DFT results

We ran r²SCAN+rVV10 on the reaction Ru(dmpd)* + H2 → RuH* + Hdmpd on amorphous SiO2 with 4.1 OH per nm², carrying the product of O-H* + Ru(dmpd)2 → O-Ru(dmpd)* + Hdmpd (1.45 nm² cell) (remark: one patch of a glass that a learned potential made; the precursor's own reaction is doubtful; the slab has a lower form) and found that its dTS(H–C) of the bond formed in the reaction is 1.70 Å, its dTS(Ru–H) of the bond formed in the reaction is 1.62 Å, its H-H distance at the transition state, for a bond that the reaction breaks is 1.56 Å, its smallest of the 5 scissile ruthenium–carbon bond distances at the transition state is 2.05 Å, its longest ruthenium–carbon distance in the transition state among the 5 such bonds broken in the reaction is 2.28 Å and its lower bound for the imaginary normal-mode frequency of the first-order saddle point is 539 1/cm.